Calculations on tetragonal ordered Ga0.2Al0.8As [I-4m2] with GGA-PBEsol yield a bulk elastic modulus of 72 GPa. Calculations on tetragonal LiYS2 [I-42d] with GGA-PBEsol yield a bulk elastic modulus of 33 GPa. Calculations on rhombohedral Ta4Mo [R-3m] with GGA-PBEsol yield a bulk elastic modulus of 221 GPa. With GGA-PBEsol, we obtain for orthorhombic TaRuPtPd [Pmmm] a bulk elastic modulus of 283 GPa.